First-principles data

Compound & System & Method & Remark & Barrier height measured from the adsorbed state [eV] \\
\hline
silicon (100)-(2×1) surface in which every dimer carries one NH$_2$ group and one hydrogen atom (NH$_2$ always on the same side of the row) & reaction [C4H9S]* + Ru(EtCp)2 → EtCp* + [C4H9S]Ru(EtCp) (Ru(EtCp)2 = bis(ethylcyclopentadienyl)ruthenium) at a full inhibitor layer of butanethiol (bound by BuSH + NH2* → C4H9S* + NH3; 3.4 per nm²), less one molecule per cell,, lateral cell area: 1.18 nm² & optB88-vdW//r²SCAN+rVV10 & not checked against measurements; a higher saddle may lie on the way; crowded by its periodic images; from a constrained structure, not a true saddle & 3.76 \\